Computed values

## Ru3PtGa4 (Pmmm, orthorhombic)
DFT (r2SCAN) results
bulk modulus: 219 GPa

## ScSI (Pmmn, orthorhombic)
r2SCAN+rVV10 shifted to the HSE06 gap results
calculated excess of the optical onset over the energy gap: 0.22 eV
direct-transition absorption onset at α = 10 × 10⁴ cm⁻¹: 3.31 eV
absorption coefficient at 589 nm from direct transitions: 0.00 per μm
photovoltaic efficiency limit of a 0.5 μm film from direct optical transitions: 6.0 %

## C6H4CuN6O4 (C2/m, monoclinic)
r2SCAN+rVV10 results
formation energy per atom: 0.01 eV atom⁻¹

## LaRuAs2 (I4/mmm, tetragonal)
DFT (r2SCAN) results
Bader partial charge averaged over La sites: 1.61 e
Bader partial charge averaged over Ru sites: -0.29 e
Bader partial charge averaged over As sites: -0.66 e